Calculated properties

Compound & Case & Functional & Remark & Result \\
\hline
hydrogenated amorphous silicon carbonitride (SiCN:H) with 21% H (modelled as Si46N32C26H28) & reaction Si-H + HBr → Si-Br + H2 of one molecule with one Si-H bond, at one 1.49 Å bond picked as typical, with the attacked Si bonded to 1 H, 1 N and 2 C, and the leaving H to 1 Si & rev-vdW-DF2 on r2SCAN+rVV10 geometries & not checked against measurements; the glass is a bond-switching model; this glass's gap and easiest reactions may be those of defects & relative energy ΔE of the reactant complex (free gas + empty glass = 0) 1.36 eV \\
hydroxylated h-La$_2$O$_3$(0001) with 10.0 OH nm⁻² & surface O atom (bonded to H and 3 La, and to Mo of the adsorbate; donating an H bond to Cl; 0.1 Å below the adsorbate-free surface's top heavy atom) beside intact adsorbed MoO2Cl2, coverage 0.83 per nm² & r2SCAN ΔSCF on r2SCAN+rVV10 geometries & its lab check passed, but had no case like this; one of several forms of this termination; the surface is metastable, as it has a lower form; partly dissociated, with a bond stretched by over 18%; the substrate's O line converged slowly; a bond of the surface opens & initial-state component of the O 1s binding energy shift with respect to the substrate line 1.30 eV \\